Calculated properties

Formula	Symmetry	Method	Volume [Å³ per atom]
BiNbZr	I4/mmm, #139	r2SCAN+rVV10	22.2
Ca$_{5}$Cd$_{2}$O$_{8}$Sr	Cmmm, #65	r2SCAN	14.0
C$_{8}$Hf$_{9}$O$_{2}$	R$\bar{3}$m, #166	r2SCAN+rVV10	12.2
cubic sodium tungsten bronze Na$_{3}$O$_{12}$W$_{4}$	Im$\bar{3}$, #204	r2SCAN	11.9